First-principles data

Compound  Space group  System  Method  Remark  Ideal shear strength (first maximum of the true stress) [GPa]  Critical engineering shear strain at the stress peak [%]  Δτ_ideal/τ_ideal(pure host) [%]
AlN (aluminium nitride)  P63mc  ordered substitutional alloy with Ga occupying 1/6 of the Al sites, wurtzite phase, neutral Al5GaN6 cell with P31m symmetry, sheared on the (10-10) plane in the [-12-10] direction, all other stresses relaxed to zero  DFT-r2SCAN  not checked against measurements; earlier instabilities weren't tested  20.3  24.5  2.1